rVV10 predicts that a free-standing 2D crystal of InRhF6 (C2/m) (number of layers: 1) has an IP of 7.4 eV.

WC predicts that the (010) face of Mn4GaAl5 (C2/m) (thickness t = 7.9 Å) has a magnetization M of 1.1 μ_B/atom.